formula	space group	system	theory	result
ScInS3	I41/amd	-	r²SCAN+rVV10	D_calc 3.68 g/cm³; formation energy with respect to competing phases 34 meV atom⁻¹; cohesive energy of the solid 4.68 eV/atom
CuCdGaS₃	C222₁	-	r²SCAN+rVV10	mean atomic volume 20 A^3/atom
Nb₁₅C₈Sb	Cm	-	r²SCAN	shear modulus 103 GPa; modulus of elasticity in tension 265 GPa
Ba₂La₂O₅	Pbam	-	r²SCAN	mean atomic volume 20 A^3/atom
cesium telluride (Cs₂Te)	Pnma	-	G0W0@r²SCAN (with r²SCAN's spin-orbit coupling added)	calculated direct bandgap Eg,dir (G0W0 with SOC) 3.41 eV; calculated energy difference between the lowest direct and fundamental quasiparticle gaps (G₀W₀ including spin–orbit coupling) 0.00 eV
SbAsTeSe₂	R3m	-	r²SCAN+rVV10	enthalpy of formation -0.2 eV/atom
Zr₃Tc₂Al	P4/mmm	-	r²SCAN	bulk modulus B0 148 GPa
Bi2CdO4	P2/c	-	r²SCAN	magnetization M 0.0 Bohr magnetons per atom
Ag2CdSnTe4	I-42m	-	the study of doping limits (r²SCAN+rVV10, against HSE06's band edges)	EC − EF at the n-type doping limit 0.13 eV; p-type pinning energy relative to the VBM 0.07 eV
murdochite-type Ni₆MnO₈	-	-	r²SCAN	enthalpy of formation -1.4 eV/atom
BaSr₂(PO₄)₂	R3̄m	-	r²SCAN	D_calc 4.81 g/cm³; formation energy with respect to competing phases 13 meV atom⁻¹; cohesive energy of the solid 5.85 eV/atom
BST50 (BaSrTi₂O₆)	P4/mmm	-	r²SCAN	D_calc 5.61 g/cm³; formation energy with respect to competing phases 5 meV atom⁻¹; cohesive energy of the solid 6.45 eV/atom
NbP2	C2/m	-	r²SCAN	bulk modulus B0 160 GPa
Sc₂IrAg	Fm3̄m	(111) facet	r²SCAN+rVV10	surface formation energy 1.6 J m-2
SnMo₅O₈	P2₁/c	(011) facet	r²SCAN	Ead (intact H₂, r2SCAN) -0.22 eV
ZrIrSi	Pnma	(010) surface, slab: large	r²SCAN	energy of hydrogen adsorption with the regularized-restored SCAN (r²SCAN) functional -1.022 eV
tetragonal double perovskite Sr₂CdWO₆	-	-	HSE	calculated band-gap energy 4.7 eV
HfZr₃	P6₃/mmc	(0001) facet, slab: large	RPBE	ΔE_ads(CO) at the RPBE level -2.495 eV
Mg₆NiO₈	Fm3̄m	aluminum-on-nickel substitution	r²SCAN, against HSE06's band edges	acceptor level position above Ev 1.25 eV; deepest defect level measured from the nearest band edge 1.25 eV; defect PL peak position 1.00 eV; classical carrier capture barrier ΔEb 0.27 eV
orthorhombic PZO	-	phosphorus interstitial	the study of a defect (r²SCAN, against HSE06's band edges)	ΔHf of the defect at EF = E_VBM + Eg/2 in its most favorable growth limit 4.84 eV; interstitial E_f at EF = Eg/2 (elemental chemical potential) 1.30 eV
PbY₄Te₃	I4/mmm	-	r²SCAN+rVV10	magnetization M 0.0 Bohr magnetons per atom
TiGa2	I41/amd	-	GGA-PBEsol	mean atomic volume 15 A^3/atom
cesium neptunate (Cs₂NpO₄)	I4/mmm	-	r²SCAN+U	magnetization M 0.0 Bohr magnetons per atom
La2SiAs	Cmcm	-	r²SCAN+rVV10	magnetization M 0.0 Bohr magnetons per atom